DFT results

manganese aluminum (MnAl) [Pm-3m, cubic], under biaxial strain of +1% in the (110) plane by hybrid DFT (HSE06) -> density of states N(E) averaged over approximately EF ± 0.2 eV 0.304 states/eV per atom, spin polarization near the Fermi level -47.28 %, largest atomic spin magnetic moment 3.785 μ_B; vs measured: unstrained MnAl (τ, P4/mmm): ordered moment 1.94 μB (for Mn)
Ti2Ag [I4/mmm, tetragonal], [001] axis strained uniaxially by -2.25% by DFT (r2SCAN) -> density of states N(E) averaged over approximately EF ± 0.2 eV 0.496 states/eV per atom, mean Fermi speed 4.081 10⁵ m/s, strain energy per atom 1.193 meV atom⁻¹, uniaxial stress (+ tensile, − compressive) -1.308 GPa
Al8Pb [I4/mmm], on the lattice of Al8Ge by hybrid DFT (HSE06) -> density of states N(E) averaged over approximately EF ± 0.2 eV 0.358 states/eV per atom
Mo2Ir3Co3 [Pm, monoclinic], [100] axis strained uniaxially by +0.5% by DFT (r2SCAN) -> density of states N(E) averaged over approximately EF ± 0.2 eV 0.468 states/eV per atom, spin polarization near the Fermi level 15.86 %, largest atomic spin magnetic moment 1.440 μ_B, strain energy per atom 0.335 meV atom⁻¹, uniaxial stress (+ tensile, − compressive) 1.877 GPa
YZnSn [P63/mmc, hexagonal], under biaxial strain of +0.5% in the (0001) plane by DFT (r2SCAN) -> density of states N(E) averaged over approximately EF ± 0.2 eV 0.439 states/eV per atom, strain energy per atom 0.517 meV atom⁻¹, average in-plane stress (σxx + σyy)/2 (tensile > 0) 0.579 GPa
BaCdPt [P4/nmm, tetragonal], under biaxial strain of +2.4% in the (001) plane by DFT-PBEsol -> density of states N(E) averaged over approximately EF ± 0.2 eV 0.309 states/eV per atom, strain energy per atom 3.942 meV atom⁻¹, average in-plane stress (σxx + σyy)/2 (tensile > 0) 1.026 GPa
V3Pt5 [P4/mmm, tetragonal] by PBEsol+SOC -> density of states N(E) averaged over approximately EF ± 0.2 eV 0.791 states/eV per atom
Hf5C4O [R-3m, rhombohedral], [11-20] axis strained uniaxially by -3% by SOGGA -> density of states N(E) averaged over approximately EF ± 0.2 eV 0.279 states/eV per atom
Pd3Ag [Cmmm, orthorhombic] by TM -> density of states N(E) averaged over approximately EF ± 0.2 eV 1.114 states/eV per atom, mean Fermi speed 3.340 10⁵ m/s
ZrTaNb [P3m1] by MS1 -> density of states N(E) averaged over approximately EF ± 0.2 eV 1.318 states/eV per atom, mean Fermi speed 2.948 10⁵ m/s
ordered CoPdSb0.5As0.5 [P4mm, tetragonal] by DFT (r2SCAN) -> density of states N(E) averaged over approximately EF ± 0.2 eV 0.197 states/eV per atom
RhAu3Cu4 [I4/mmm, tetragonal] by DFT (LDA) -> density of states N(E) averaged over approximately EF ± 0.2 eV 0.353 states/eV per atom
Mo3CAs [Cmcm, orthorhombic] by rev-vdW-DF2 -> density of states N(E) averaged over approximately EF ± 0.2 eV 0.751 states/eV per atom
ordered Hf0.5Ti0.5Zr2Ga2 [P4/m, tetragonal] by DFT (r2SCAN) (remark: doubtful) -> density of states N(E) averaged over approximately EF ± 0.2 eV 0.625 states/eV per atom
LaAlO [P4/nmm, tetragonal], under biaxial strain of +2% in the (001) plane by DFT (r2SCAN) -> density of states N(E) averaged over approximately EF ± 0.2 eV 0.490 states/eV per atom, strain energy per atom 6.150 meV atom⁻¹, average in-plane stress (σxx + σyy)/2 (tensile > 0) 2.186 GPa
ZnSe [P63/mmc] by OFR2 -> density of states N(E) averaged over approximately EF ± 0.2 eV 0.132 states/eV per atom
Pt2Ge3 [P63/mmc], on the lattice of Pt2Si3 by DFT (r2SCAN) -> density of states N(E) averaged over approximately EF ± 0.2 eV 0.305 states/eV per atom
Au5Al3 [Cmmm, orthorhombic] by hybrid DFT (HSE06) -> density of states N(E) averaged over approximately EF ± 0.2 eV 0.180 states/eV per atom
Zr2Al3Ni [R-3m, rhombohedral] by DFT (r2SCAN) -> density of states N(E) averaged over approximately EF ± 0.2 eV 0.847 states/eV per atom
Zr2GeC MAX phase by BEEF-vdW -> density of states N(E) averaged over approximately EF ± 0.2 eV 0.382 states/eV per atom
FeIrPdGa [F-43m, cubic] by DFT-PBEsol -> density of states N(E) averaged over approximately EF ± 0.2 eV 0.935 states/eV per atom, mean Fermi speed 2.517 10⁵ m/s, spin polarization near the Fermi level -66.98 %, largest atomic spin magnetic moment 3.033 μ_B
Y4AuZn [P4/mmm] by hybrid DFT (HSE06) -> density of states N(E) averaged over approximately EF ± 0.2 eV 0.737 states/eV per atom
Pt2Ge3Se5 [R-3m] by r2SCAN+rVV10 (remark: doubtful) -> density of states N(E) averaged over approximately EF ± 0.2 eV 0.418 states/eV per atom
TiTaRuCo3 [R3m, rhombohedral] by DFT-PBEsol -> density of states N(E) averaged over approximately EF ± 0.2 eV 1.378 states/eV per atom